First-principles data

Task: estimate the r2SCAN+rVV10 result for a free-standing (-111) film of 5 cation layers cut from monoclinic (P21/c) Hf0.5Zr0.5O2 (Hf and Zr in alternate planes, at +1.5% biaxial strain, bare) (remark: this method missed its lab check).
Answer: change from the bulk in the spacing between cation layers 1 and 2 (counted from the surface, mean of both faces) 0.4 % and change from the bulk in the spacing between cation layers 2 and 3 (counted from the surface, mean of both faces) 0.0 %

Task: estimate the r2SCAN+rVV10 result for an unsupported (0001) nanosheet of 4 cation layers taken from the wurtzite polymorph of GaN (P6_3mc) (2×2 cell, with 1 × (N³⁻ added on the positive face and N³⁻ taken off on the negative face) per 35 Å² cell) (remark: not checked against measurements).
Answer: change from the bulk in the spacing between cation layers 1 and 2 (counted from the polarization's positive face) 0.5 %, change from the bulk in the spacing between cation layers 2 and 3 (counted from the polarization's positive face) 0.0 % and change from the bulk in the spacing between cation layers 3 and 4 (counted from the polarization's positive face) -0.2 %